Calculated properties

Task: estimate the SevenNet-0 (machine-learned potential) result for ordered Ba₀.₅Sr₂.₅Ti₂O₇ [Cmmm, No. 65].
Answer: transverse sound velocity vt of the polycrystalline aggregate 3.550 km s⁻¹ and ΘD (elastic) 495.6 K

Task: estimate the DFT-HSE06 result for a (11-20) film of Fe3CoNi (about 7 Å thick, with Mn for the outermost Fe).
Answer: electronic DOS in a window of about ±0.2 eV centered on the Fermi energy 0.253 states/eV per atom, near-EF spin polarization -8.65 % and largest atomic spin magnetic moment 4.178 μ_B